DFT-PBE predicts that WCrS2Se2 [No. 156] (remark: doubtful: it includes the strain energy of another functional's geometry) has a ΔHf of -0.6 eV per atom.
DFT-r2SCAN gives GaAlPSb [No. 25] a calculated energy band gap of 0.6 eV.
DFT-PBEsol predicts that a 2D form of NbMoS4 (+0.75% in-plane uniaxial strain perpendicular to the shortest lattice vector) has a calculated energy band gap of 0.0 eV.
rev-vdW-DF2 predicts that ordered Hf0.5Zr0.5O2 [No. 65] (+3% axial strain along [001] at fixed cross-section) has a calculated energy band gap of 3.5 eV.